Calculated properties

Crystal & Case & Functional & Remark & 0 K thermochemical threshold energy [eV] \\
\hline
gas-phase loss of neutral pyridine from BBr3(py) on electron-impact ionization, giving BBr3⁺ and 2 outgoing electrons & py: pyridine & CCSD(T)//ωB97X-D3(BJ) & not checked against measurements & 11.76 \\
the gas-phase dissociative electron attachment e⁻ + Mn(NH2)(CO)3 → Mn(NH2)(CO)2⁻ + CO & - & B2GP-PLYP-D3(BJ)//ωB97X-D3(BJ) & not checked against measurements; the double hybrid and the other functionals disagree; a ground state's spin is unsure & 1.17 \\
the gas-phase dissociative electron attachment e⁻ + WOCl4(thf) → WOCl4⁻ + THF & thf: tetrahydrofuran & PBE0-D3(BJ)//ωB97X-D3(BJ) & not checked against measurements & -2.74 \\
dissociation of an isolated AsH2(NiPr2) molecule into AsH(NiPr2) and H⁻ upon capture of a free electron & - & r²SCAN-D4//ωB97X-D3(BJ) & not checked against measurements & 1.95 \\